Calculations on the Zn_Ga defect in BaMnGa3 intermetallic in P4/mmm (1 out of 18) with MACE-MPA-0 (machine-learned potential) yield a substitution energy E_sub of 0.46 eV. With MVS, we obtain for the Pt_Ge defect in germanium disulfide in P4_2/nmc (1 out of 8) a power reflection coefficient at 589 nm of 19.83 %, a refractive index at 589 nm of 2.552, an extinction coefficient at 589 nm of 0.340 and a refractive index at 193 nm of 2.722.